Calculated properties

HSE06+D3 gives monoclinic SiSSe (space group Pm) an energy per atom referenced to the Pmm2 atomic arrangement of -4.584 meV/atom. DFT-HSE06 predicts that PbSnTe2 (space group P4/mmm) has an energy per atom referenced to the Pmm2 atomic arrangement of 2.544 meV/atom. DFT-PBEsol predicts that triclinic AgGa3AsPSe2 (space group P1) has an energy per atom referenced to the Pmm2 atomic arrangement of -1.266 meV/atom. PET-OMat-S (machine-learned potential) predicts that Cd4SSeTe2 (space group Amm2) has an energy per atom referenced to the Pmm2 atomic arrangement of 1.438 meV/atom. TM gives monoclinic Ti2SSe3 (space group P21/m) (remark: doubtful: it includes the strain energy of another functional's geometry) an energy per atom referenced to the Pmm2 atomic arrangement of -4.626 meV/atom. SevenNet-0 (machine-learned potential) predicts that orthorhombic Zn3HgSe4 (space group Pmm2) (Pm configuration) has an energy per atom referenced to the Pmm2 atomic arrangement of 0.000 meV/atom. DFT (LDA) predicts that tetragonal Hf2CN (space group I41/amd) (remark: doubtful: it includes the strain energy of another functional's geometry) has an energy per atom referenced to the Pmm2 atomic arrangement of -8.221 meV/atom. DFT-PBEsol predicts that orthorhombic In4N2PAs (space group Aem2) has an energy per atom referenced to the Pmm2 atomic arrangement of -75.56 meV/atom. PBEsol+D3 gives CdHgSSe (space group I-4m2) (remark: doubtful: it includes the strain energy of another functional's geometry) an energy per atom referenced to the Pmm2 atomic arrangement of -0.677 meV/atom. DFT-PBEsol predicts that triclinic In2GaBP4 (space group P1) has an energy per atom referenced to the Pmm2 atomic arrangement of -11.80 meV/atom. HISS gives tetragonal BeZnSeTe (space group I-4m2) (remark: doubtful: it includes the strain energy of another functional's geometry) an energy per atom referenced to the Pmm2 atomic arrangement of 6.720 meV/atom. DFT-r2SCAN gives AlGaSSe2 (space group Imm2) an energy per atom referenced to the Pmm2 atomic arrangement of 0.397 meV/atom. DFT-HSE06 predicts that Ta5VRhNi (space group P1) (P1 order with 58% unlike pairs) (remark: doubtful: it includes the strain energy of another functional's geometry) has an energy per atom referenced to the Pmm2 atomic arrangement of 2.797 meV/atom. DFT-HSE06 predicts that monoclinic Cu4In3Bi (space group Cm) (remark: doubtful: it includes the strain energy of another functional's geometry) has an energy per atom referenced to the Pmm2 atomic arrangement of -8.459 meV/atom. PET-OMat-S+D3(BJ) (machine-learned potential) gives monoclinic InAl3As4 (space group Pc) an energy per atom referenced to the Pmm2 atomic arrangement of 1.090 meV/atom. MACE-MPA-0 (machine-learned potential) predicts that monoclinic Ag5Cu2Au (space group Pm) has an energy per atom referenced to the Pmm2 atomic arrangement of 16.55 meV/atom. GAM predicts that TiTa2NiAl8 (space group Fmmm) (Fmmm order with 100% unlike pairs) (remark: doubtful: it includes the strain energy of another functional's geometry) has an energy per atom referenced to the Pmm2 atomic arrangement of 10.15 meV/atom. TM gives In4AsSb3 (space group Fmm2) (remark: doubtful: it includes the strain energy of another functional's geometry) an energy per atom referenced to the Pmm2 atomic arrangement of -1.779 meV/atom. DFT-HSE06 gives triclinic TaCoIrAl5 (space group P1) (remark: doubtful: it includes the strain energy of another functional's geometry) an energy per atom referenced to the Pmm2 atomic arrangement of 23.26 meV/atom. PET-OMAD-S (machine-learned potential) gives orthorhombic Al2In2NPAs2 (space group Aem2) an energy per atom referenced to the Pmm2 atomic arrangement of -30.86 meV/atom. DFT-HSE06 gives orthorhombic Mg2CdSnSe4 (space group Fmmm) (remark: doubtful: it includes the strain energy of another functional's geometry) an energy per atom referenced to the Pmm2 atomic arrangement of 0.282 meV/atom. DFT-HSE06 gives monoclinic ScCoBC (space group Pm) (Pm configuration, 100% heteroatomic pairs) (remark: doubtful: it includes the strain energy of another functional's geometry) an energy per atom referenced to the Pmm2 atomic arrangement of -38.16 meV/atom. DFT-HSE06 predicts that monoclinic MnFe3B4 (space group Cm) (remark: doubtful: it includes the strain energy of another functional's geometry) has an energy per atom referenced to the Pmm2 atomic arrangement of 6.523 meV/atom. DFT-HSE06 gives orthorhombic GaInPAs (space group Ima2) an energy per atom referenced to the Pmm2 atomic arrangement of 6.265 meV/atom.